According to r²SCAN+rVV10, an F atom (bonded to C, and to Mo of the surface) of intact adsorbed CF2 on half-monolayer (2×1) phase of O in triply coordinated sites on Mo(110) (coverage 0.89 × 10¹⁴ cm⁻²) has a F-C bond distance of 1.44 angstrom, a F–Mo(surf) bond length of 2.40 angstrom and a z − z(top heavy atom of the adsorbate-free surface) of 1.0 angstrom.